Calculated properties

formula & symmetry & system & method & result \\
\hline
BaGa$_3$La$_2$ & P4/mmm, tetragonal & - & HSE06 & DOS within ~0.2 eV of E$_F$ 0.501 states/eV per atom; Voigt–Reuss–Hill shear modulus 25.60 GPa; polycrystalline Young's modulus (Hill) 63.97 GPa; C$_{11}$ 61.63 GPa; C$_{12}$ 35.77 GPa; C$_{13}$ 29.86 GPa \\
CuGeTi & P$\bar{6}$2m, hexagonal & - & HSE06 & DOS within ~0.2 eV of E$_F$ 0.549 states/eV per atom \\
L12 Ir$_3$Ti & - & - & TM & DOS within ~0.2 eV of E$_F$ 0.669 states/eV per atom; average v$_F$ 4.731 10⁵ m/s \\
Ge$_2$Mo$_3$SiTi$_3$ & P$\bar{6}$2m, hexagonal & +2% uniaxial deformation along [0001] & mBEEF & DOS within ~0.2 eV of E$_F$ 0.828 states/eV per atom; energy relative to the unstrained structure 3.387 meV per atom; uniaxial normal stress (compression negative) 3.720 GPa \\
Co$_2$CuNb & P4/mmm, tetragonal & in the unit cell of NbRh$_2$Cu & PBEsol & DOS within ~0.2 eV of E$_F$ 0.276 states/eV per atom; average v$_F$ 3.347 10⁵ m/s; largest on-site spin moment 0.000 Bohr magnetons \\
Al$_2$As$_3$BiGa$_2$ & R3m, rhombohedral & - & HSE06 & DOS within ~0.2 eV of E$_F$ 0.019 states/eV per atom \\
ScZr$_5$ & P$\bar{6}$2m, hexagonal & - & WC & DOS within ~0.2 eV of E$_F$ 0.773 states/eV per atom \\
Au$_2$Pt$_3$ & P$\bar{3}$m1, trigonal & - & MS0 & DOS within ~0.2 eV of E$_F$ 0.888 states/eV per atom \\
AuSn$_3$Sr & I4mm, tetragonal & - & SOGGA & DOS within ~0.2 eV of E$_F$ 0.289 states/eV per atom \\
La4Sc & R-3m & at 2 GPa & WC & DOS within ~0.2 eV of E$_F$ 1.657 states/eV per atom \\
Ag$_2$BMg$_2$Pt$_4$ & I4/mmm, tetragonal & - & LDA & DOS within ~0.2 eV of E$_F$ 0.248 states/eV per atom \\
CdLaY$_2$ & P4/mmm, tetragonal & in the unit cell of LaY$_2$In & WC & DOS within ~0.2 eV of E$_F$ 1.455 states/eV per atom; average v$_F$ 2.419 10⁵ m/s \\